Computed values

BiFe$_{2}$AlO$_{6}$ [R3], -2.4% (0001) biaxial strain | DFT (PBE) (remark: doubtful) | calculated smallest direct gap 0.723 eV